Q: What does r²SCAN give for monoclinic ZnPd8Fe2 [C2/m]?
A: The plasma frequency is 4.09 eV, the rms Fermi velocity ⟨v_F²⟩^(1/2) is 4.26 ×10⁵ m/s, the resistivity–mean free path product (ρλ) is 16.8 ×10⁻¹⁶ Ω m², the ω_p,min is 3.72 eV, the largest intraband plasma frequency is 4.62 eV and the ρλ product along the best axis is 14.8 ×10⁻¹⁶ Ω m².